Li2C2N2SeS [P1] (P1 order with 67% unlike pairs) was studied in HSE06 hybrid DFT, where its density equals 1.654 g/cm³, its mean distance to the nearest neighbour equals 1.494 Å, its lattice constant a equals 7.409 Å, its lattice constant b equals 8.581 Å and its lattice constant c equals 8.665 Å. Mg3CdZnSeTe4 [Cm] was studied in DFT (PBEsol), where its density equals 4.511 g/cm³, its mean distance to the nearest neighbour equals 2.661 Å, its lattice constant a equals 23.28 Å, its lattice constant b equals 4.424 Å, its lattice constant c equals 6.231 Å and its β of the conventional cell equals 105.5 °. trigonal Na2ThAs2 [P-3m1] was studied in HSE06 hybrid DFT, where its density equals 5.399 g/cm³, its mean distance to the nearest neighbour equals 2.919 Å, its lattice constant a equals 4.474 Å, its lattice constant c equals 7.592 Å and its mean distance from the As site to its 7 nearest neighbours equals 2.986 Å. Within r2SCAN meta-GGA, orthorhombic CuGe [Immm] is found to have a density of 7.327 g/cm³, a mean distance to the nearest neighbour of 2.526 Å, a lattice constant a of 2.635 Å, a lattice constant b of 3.696 Å, a lattice constant c of 12.68 Å and a mean distance from the Ge site to its 8 nearest neighbours of 2.575 Å.